Calculated properties

crystal  space group  system  theory  result
Cd3MgS2Te2  Pmm2  -  r²SCAN  lowest optical-branch frequency at the BZ center (negative for an imaginary mode) 30.62 cm-1
GdAgOSe  P4/nmm  -  SevenNet-l3i5 (machine-learned potential)  lowest optical-branch frequency at the BZ center (negative for an imaginary mode) 31.03 cm-1
Co3PtNi4  Cm  -  EAM (force field)  lowest optical-branch frequency at the BZ center (negative for an imaginary mode) 71.63 cm-1
Ti2TaAl  P4/mmm  -  WC  lowest optical-branch frequency at the BZ center (negative for an imaginary mode) 176.1 cm-1
C6H2F4  P21/c  -  rVV10  lowest optical-branch frequency at the BZ center (negative for an imaginary mode) 32.27 cm-1
Ta2WMo5  I4/mmm  -  HSE  lowest optical-branch frequency at the BZ center (negative for an imaginary mode) 118.8 cm-1
Ni2Cu2InSn  P-6m2  -  GGA-PBEsol  lowest optical-branch frequency at the BZ center (negative for an imaginary mode) 31.41 cm-1
RbBiSTe  R3m  -  DFT-LDA  lowest optical-branch frequency at the BZ center (negative for an imaginary mode) 63.83 cm-1
Ir2Ga2Sn  P-3m1  -  GGA-PBEsol  lowest optical-branch frequency at the BZ center (negative for an imaginary mode) 85.62 cm-1
Mo3Cu  Pm-3n  -  PET-OMAD-S (machine-learned potential)  lowest optical-branch frequency at the BZ center (negative for an imaginary mode) 122.3 cm-1
C6H4ClNO2  P1  under 2 GPa pressure  r²SCAN+D3(BJ)  lowest optical-branch frequency at the BZ center (negative for an imaginary mode) 84.35 cm-1
C2H3P  Cmc21  at 1.5 GPa  HSE06+D3  lowest optical-branch frequency at the BZ center (negative for an imaginary mode) 76.76 cm-1
Fe3CoNi8  C2/m  -  MACE-MPA-0 (machine-learned potential)  lowest optical-branch frequency at the BZ center (negative for an imaginary mode) 128.1 cm-1
Ba3Zn2Sn4  C2/m  -  GGA-PBEsol  lowest optical-branch frequency at the BZ center (negative for an imaginary mode) 35.32 cm-1
NaCdPbSb  F-43m  -  GGA-PBEsol  lowest optical-branch frequency at the BZ center (negative for an imaginary mode) 58.47 cm-1
Ni7Pb  P-6m2  -  SevenNet-0 (machine-learned potential)  lowest optical-branch frequency at the BZ center (negative for an imaginary mode) 77.53 cm-1
RbCaSbCl6  P312  -  GGA-PBEsol  lowest optical-branch frequency at the BZ center (negative for an imaginary mode) 30.21 cm-1; ε_∞ (isotropic average) 2.967; static refractive index n(0) averaged over directions 1.722; birefringence (n_e − n_o) -0.126
V4W  I4/m  -  GGA-PBEsol  lowest optical-branch frequency at the BZ center (negative for an imaginary mode) 174.9 cm-1
Li2MgCdBi2  P-4m2  -  r²SCAN  lowest optical-branch frequency at the BZ center (negative for an imaginary mode) 43.40 cm-1
Cs2TaBr6  Fm-3m  -  GGA-PBEsol  lowest optical-branch frequency at the BZ center (negative for an imaginary mode) 39.44 cm-1
W2Ru5Pt  Amm2  -  PET-OMat-S (machine-learned potential)  lowest optical-branch frequency at the BZ center (negative for an imaginary mode) 96.33 cm-1
Cr3Co4Si  I4/mmm  -  PET-OMat-S (machine-learned potential)  lowest optical-branch frequency at the BZ center (negative for an imaginary mode) 188.1 cm-1
Y4Ag2InGa  R-3m  -  PET-OMat-S (machine-learned potential)  lowest optical-branch frequency at the BZ center (negative for an imaginary mode) 45.75 cm-1
CIn4Cl6O  R3m  -  rVV10  lowest optical-branch frequency at the BZ center (negative for an imaginary mode) -60.35 cm-1